First-principles data

1. Bi2S2Te (R-3m), free-standing 2D crystal, 2 ML: rVV10 EA 5.24 eV
2. (010) BaPbHgO2Br2 surface (Cm), 4.1-Å-thick slab: DFT (PBEsol) EA 2.81 eV
3. (100) Ga4GeSb2Te surface (I-42m), 9.0-Å-thick slab: HSE06 hybrid DFT EA 4.03 eV
4. GeS, substitutional Cu on the Ge site (Cu_Ge) in a sheet, 1 of 16 replaced: HISS (remark: doubtful) EA 6.29 eV